| compound | symmetry | theory | result | lab value |
|---|---|---|---|---|
| tetragonal MoWN | P4/nmm | DFT-r2SCAN | density 13.56 g/cm3; cohesive energy 6.41 eV/atom; Fermi-level density of states 0.43 per eV per atom | - |
| trigonal In2Ge3SiS2 | P3m1 | r2SCAN+rVV10 | density 4.61 g/cm3; decomposition energy (negative if stable) 29 meV atom⁻¹; cohesive energy 3.88 eV/atom | - |
| trigonal In2Bi2Te5 | P-3m1 | vdW-DF-cx | density 7.44 g/cm3; decomposition energy (negative if stable) 50 meV atom⁻¹; Fermi-level density of states 0.46 per eV per atom | - |
| Sc3BC3 | Cmcm | DFT-r2SCAN | density 3.50 g/cm3; decomposition energy (negative if stable) -5 meV atom⁻¹; cohesive energy 6.55 eV/atom; Fermi-level density of states 0.17 per eV per atom | - |
| Cu2GaAlS4 | I-4 | DFT-r2SCAN | density 3.96 g/cm3; decomposition energy (negative if stable) 1 meV atom⁻¹; cohesive energy 4.09 eV/atom | - |
| K3Y2ScS6 | C2/m | DFT-r2SCAN | density 2.95 g/cm3; decomposition energy (negative if stable) 8 meV atom⁻¹; cohesive energy 4.84 eV/atom | - |
| Ti2O3F2 | I41/amd | DFT-r2SCAN | density 3.41 g/cm3; decomposition energy (negative if stable) 40 meV atom⁻¹; cohesive energy 6.22 eV/atom | - |
| orthorhombic AlNi2B2 | Cmmm | DFT-r2SCAN | density 6.03 g/cm3; decomposition energy (negative if stable) 140 meV atom⁻¹; cohesive energy 5.29 eV/atom; Fermi-level density of states 0.22 per eV per atom | - |
| tetragonal Sn3Cd2Cu13 | I-4m2 | DFT-r2SCAN | density 9.14 g/cm3; decomposition energy (negative if stable) 45 meV atom⁻¹; cohesive energy 3.43 eV/atom; Fermi-level density of states 0.32 per eV per atom | - |
| XeF2 | I4/mmm | r2SCAN+D4 | density 4.47 g/cm3; decomposition energy (negative if stable) -20 meV atom⁻¹ | density 4.32 g/cm³ (body-centred tetragonal, 298 K) |
| tetragonal InMg | P4/mmm | r2SCAN+rVV10 | density 5.16 g/cm3; decomposition energy (negative if stable) -11 meV atom⁻¹; cohesive energy 2.37 eV/atom; Fermi-level density of states 0.35 per eV per atom | - |
| cubic IrHf2 | Fd-3m | DFT-r2SCAN | density 15.51 g/cm3; decomposition energy (negative if stable) 43 meV atom⁻¹; cohesive energy 7.39 eV/atom; Fermi-level density of states 0.87 per eV per atom | - |
| hexagonal ZnCu6Ge2 | P-62m | DFT-r2SCAN | density 8.56 g/cm3; decomposition energy (negative if stable) 90 meV atom⁻¹; cohesive energy 3.57 eV/atom; Fermi-level density of states 0.28 per eV per atom | - |
| monoclinic Au2SiTe3 | Cc | r2SCAN+rVV10 | density 8.00 g/cm3; decomposition energy (negative if stable) 72 meV atom⁻¹; cohesive energy 3.34 eV/atom | - |
| monoclinic NiCo2P2O8 | C2/m | r2SCAN+U | density 4.76 g/cm3; decomposition energy (negative if stable) 68 meV atom⁻¹ | - |
| hexagonal WCoN2 | P6_3/mmc | DFT-r2SCAN | density 11.65 g/cm3; decomposition energy (negative if stable) 0 meV atom⁻¹; cohesive energy 5.92 eV/atom; Fermi-level density of states 0.02 per eV per atom | - |